Computed values

PET-MAD-S 1.6+D3(BJ) (machine-learned potential) run on SiCl3At in Pmn2_1 finished: formation energy from the elements = -1.17 eV atom⁻¹
PBEsol run on CuAg2SiSe4 in I-42m finished: formation energy from the elements = -0.11 eV atom⁻¹
rVV10 run on BiSb3P4Te4 in P1 finished: formation energy from the elements = 0.11 eV atom⁻¹
PBEsol run on cesium lutetium cadmium sulfide (CsLuCdS3) in Cmcm finished: formation energy from the elements = -1.42 eV atom⁻¹
r2SCAN run on MnPt2 intermetallic in C2/m finished: formation energy from the elements = -0.58 eV atom⁻¹
RPA@r2SCAN run on CO2 in Pbcn finished: formation energy from the elements = -1.36 eV atom⁻¹
PET-OMat-S (machine-learned potential) run on BSiPN4 in R3 finished: formation energy from the elements = -0.90 eV atom⁻¹
HSE06+D3(BJ) run on Pt3TeSSe4 in P3m1 (remark: doubtful: it includes the strain energy of another functional's geometry) finished: formation energy from the elements = -0.43 eV atom⁻¹